DFT results

| Formula | Space group | Method | Result |
|---|---|---|---|
| trigonal YAlSi2 | P-3m1, no. 164 | GGA-PBEsol | phonon-limited resistivity at 300 K 24.1 μΩ cm |
| Nb3Ru | Pm-3n | WC | volume 16.6 Å³/atom |
| tetragonal Zn5S2Se2Te | I-4m2, no. 119 | PET-OMat-S (machine-learned potential) | energy of formation -0.68 eV/atom |
| cubic CaZnAgGa | F-43m, no. 216 | PET-OMAD-S (machine-learned potential) | bulk modulus 58 GPa |
| tetragonal LaIrIn5 | P4/mmm, no. 123 | HISS+SOC | density of states within about 0.2 eV of the Fermi level 0.296 states/eV per atom |
| tetragonal KGaSe2 | I-42d, no. 122 | MS-PBEl | energy of formation -0.94 eV/atom |
| rhombohedral Be3ZnS3Se | R3m, no. 160 | r²SCAN | lattice constant a 3.581 Å; lattice constant c 35.47 Å; density 3.385 g/cm³; mean distance to the nearest neighbour 2.158 Å |
| orthorhombic Ti2SSeTe2 | Imm2, no. 44 | GGA-PBEsol | energy of formation -0.85 eV/atom |
| Ba3Sr2N2S2 | Cm | GGA-PBEsol | bulk modulus 42 GPa |
| tetragonal Ti3RuZnCd | I4/mmm, no. 139 | HSE | bulk modulus 140 GPa |
| BaSrMgWO6 | F-43m | HSE | volume 12.9 Å³/atom |
| Zn4SiGe3N8 | P1 | PET-MAD-S 1.6 (machine-learned potential) | energy of formation -0.53 eV/atom |